Computed values

* amorphous Al2O3 with 7.2 OH per nm², reaction O-H* + WF6 → O-WF5* + HF at a full inhibitor layer of bis(dimethylamino)dimethylsilane (bound by SiMe2(NMe2)2 + H* → SiC4H12N* + C2H7N; 1.8 per nm²), less one molecule per cell,, 1.11 nm² cell, gas at 10 Pa: transition-state theory on r2SCAN+rVV10 (remark: not checked against measurements; one patch of a glass that a learned potential made; the slab has a lower form; with estimated vibrations) Arrhenius parameter E_a for the rate constant from the adsorbed state at 400 °C 0.76 eV, log10(ν / s⁻¹) of the reaction out of the adsorbed state at 400 °C 13.3, lg(k/s⁻¹) for the reaction starting from the adsorbed state, 400 °C 7.6, base-10 logarithm of the reactive sticking coefficient, 400 °C -2.4
* amorphous 5:1:3 indium-gallium-zinc oxide, O atom (bonded to 1 In, 1 Ga and 2 Zn; 3.10 Å from the defect) at an O vacancy holding two H (charge 0; as two H on metals; the missing O was bonded to 3 In and 1 Ga; nearest metals Ga at 1.9 Å, In at 2.3 Å, In at 2.3 Å, In at 2.4 Å and In at 3.5 Å): HSE06 on r2SCAN geometries (remark: such values missed their lab check; a learned potential made the glass) ¹⁷O quadrupolar coupling constant C_Q 2.61 MHz
* the C11b WSi2(110) / about 10 Å of melt-quenched TiN / C11b WSi2(110) junction, the lowest in energy of 3 small samples, listed from the bottom up, close-packed rows parallel: PBEsol + Landauer transport (remark: the same calculation in r2SCAN missed its lab check on sharp joins of pure metals; a learned potential made the glass; sensitive to the cell, as the crystal has few channels) RA 13.6 fΩ m², 1 − T̄ (T̄ = mean electron transmission probability) 65.1 %, Landauer conductance divided by cross-sectional area 0.04806 ×10¹⁵ S/m²
* Si segregated at the Σ3 (112)[1-10] symmetric tilt grain boundary in fcc Rh, solute concentration at the boundary of 1 atom/0.71 nm²: PBEsol (remark: only its sign in r2SCAN was checked against measurements) Rice-Wang ΔW_sep per solute, no solute migration to a better surface site after cleavage (< 0 embrittling) -0.33 eV
* rock salt AlN with Cr on 33.3% of the cation sites, stress-free, one quasi-random Al32Cr16N48 cell: HSE06 on r2SCAN+rVV10 geometries (remark: not checked against measurements; an electronic state is unsure) VBO vs. wurtzite phase, anion-site alignment -1.26 eV, CBM relative to wurtzite CBM (aligned at the anions) 0.31 eV
* O interstitial in amorphous In2O3, peroxide configuration when the defect charge is 0, one O coordinated to In at 2.15 and 2.40 Å, the other to In at 2.20, 2.23 and 2.26 Å: HSE06 (relaxed in HSE06) (remark: a learned potential made the glass; not checked against measurements, and a related check on crystals missed; one site in one model) charge-state transition level (0/-1) under the CBM -0.09 eV, charge-state transition level (-1/-2) under the CBM 0.94 eV, charge-state transition level (0/-2) referenced to the VBM 1.58 eV, charge-state transition level (0/-1) referenced to the VBM 2.10 eV, charge-state transition level (-1/-2) referenced to the VBM 1.07 eV
* gas-phase dissociative electron attachment e⁻ + SiCl3(StBu) → SiCl2(StBu) + Cl⁻: PBE0-D3(BJ)//ωB97X-D3(BJ) (remark: not checked against measurements) 0 K thermochemical threshold energy 0.96 eV
* α-quartz silica [P3_221], hydrogen–nitrogen complex (H_i–N_O), charge 0, C1 symmetry, local vibrational mode: the 3rd highest of 3, an asymmetric Si-N-Si stretch, in a phonon gap: PBEsol at r2SCAN's lattice (remark: its lab check passed, but had no case like this) mode frequency (harmonic) 986 cm^-1
* orthorhombic Ba3Al2Ge2 [Immm], r2SCAN-relaxed structure, a < b < c: r2SCAN+SOC product of bulk resistivity and electron mean free path for current along a, with constant mean free path 24.0 ×10⁻¹⁶ Ω m², (ρ₀λ)_b, constant mean free path 43.6 ×10⁻¹⁶ Ω m², product of bulk resistivity and electron mean free path for current along c, with constant mean free path 466 ×10⁻¹⁶ Ω m², ρ·λ (constant-MFP model, with ρ taken as 3/Tr σ) 44.9 ×10⁻¹⁶ Ω m²
* H-terminated Ge(001)-(2×1), reaction GaCl3(g) + H* → GaCl2* + HCl(g) (exchange with a surface group; the two bonds swap partners) at a surface Ge atom, lateral cell area of 2.56 nm²: r2SCAN+rVV10 (remark: not checked against measurements) energy of adsorption before reaction, with negative values for bound states -0.83 eV, E(separated products) − E(separated reactants) 0.02 eV, reaction energy to the adsorbed product state, referenced to the separated reactants, before desorption -0.40 eV, product desorption energy 0.42 eV
* gas-phase reaction Si(CH3)2(N(CH3)2)2 + Si(CH3)(OSiH3)3 → Si(CH3)3(N(CH3)2) + Si(OSiH3)3(N(CH3)2), second reactant: a molecular model of a methyl; surface modeled: a low-k organosilicate: ωB97X-D3(BJ) length of the first reactant's silicon–nitrogen bond undergoing reaction 1.73 angstrom, Mayer's bond order for the reacting silicon-nitrogen bond in the first-listed reactant 1.09, q_Hirshfeld(Si) in the first reactant 0.43 e, second reactant's reacting Si–C bond length 1.84 angstrom, Mayer bond order (MBO) of the reactive Si–C bond in the second reactant 1.22, Hirshfeld charge of the reacting Si atom in the second reactant 0.57 e
* hydroxylated m-HfO2(-111) (2.3 terminal OH and 2.3 μ-OH per nm²), gain peak (mostly the O-H stretch of hydrogen-bonded OH bonded to two Hf) in the infrared difference spectrum (after less before, reacting groups only, field normal to the surface, 20 cm-1 line width) of the step O-H* + SiMe3Cl → O-SiMe3* + HCl, A_cell = 1.3 nm²: r2SCAN+rVV10 (remark: not checked against measurements; the product may have lower forms) increase in I_IR per cell, reported as one line of the same peak amplitude 45 km/mol